Simulation summary

Au6AlSn (C2/m); DFT (r2SCAN); plasma frequency 6.27 eV; r.m.s. Fermi speed 10.2 ×10⁵ m/s; product of electrical resistivity ρ and carrier mean free path λ 13.3 ×10⁻¹⁶ Ω m²; ħω_p,min 6.01 eV; largest principal plasma frequency 6.63 eV; ρ0λ along the best axis 12.0 ×10⁻¹⁶ Ω m²
Sr2Zn4InAl3 (P-4m2); DFT (r2SCAN) (remark: metallic, and in good metals electrons carry most of the heat); B/G 1.65; longitudinal speed of sound 4.58 km s⁻¹; transverse elastic wave velocity vt 2.65 km s⁻¹; Debye-averaged speed of sound 2.94 km s⁻¹; TD 316 K; theoretical minimum κL 0.71 W/(m K)
In2Te3 (Cm); r²SCAN+rVV10 shifted to the HSE06 gap; long-wavelength limit of the optical refractive index n∞ 3.46; ε_inf 12.0; index of refraction at 589 nm 3.96; long-wavelength Δn 0.740; optical anisotropy Δn (589 nm) 0.808; direct absorption onset at α = 1 μm⁻¹ 1.32 eV
C7H6AgI2NS (P2_1/c); r²SCAN+rVV10; volume 15 Å³/atom